CuTeF6 (P-1) by r2SCAN => distance to the next valence band of its spin 0.42 eV
NiSbBO5 (C2/c), 121Sb Mössbauer spectroscopy by r2SCAN => isomer shift against InSb (Sb) 8.53 mm/s, quadrupole coupling (Sb) 2.45 mm/s, field gradient Vzz (Sb) 5.59 ×10²¹ V/m², field gradient's asymmetry (Sb) 0.99
Ni3Co3Te8 (R-3m) by r2SCAN => reflectance (450 nm) 51 %, reflectance (550 nm) 51 %, reflectance (633 nm) 53 %, reflectance (650 nm) 53 %
Ag6AuSn (P-6m2) by r2SCAN => nearest neighbours (Ag–Ag) 2.90 Å, nearest neighbours (Ag–Au) 2.94 Å, nearest neighbours (Ag–Sn) 2.94 Å
Sr2CuAu3As4 (P-4m2) by r2SCAN => mean Bader basin volume (Sr) 18.9 Å³, mean Bader basin volume (Cu) 15.3 Å³, mean Bader basin volume (Au) 24.1 Å³, mean Bader basin volume (As) 22.1 Å³
NaAsP2O8 (C2/m) by HSE06 => calculated least direct gap 4.56 eV, calculated band gap with spin-orbit coupling 4.56 eV
YMgCo (C2/m) by r2SCAN => field gradient Vzz (Co) -4.23 ×10²¹ V/m², field gradient's asymmetry (Co) 0.00, quadrupole coupling size (Co) 42.9 MHz, highest NQR line (Co) 9.20 MHz
KIn4 (I4/mmm) by r2SCAN => mean Bader basin volume (K) 22.2 Å³, mean Bader basin volume (In) 31.9 Å³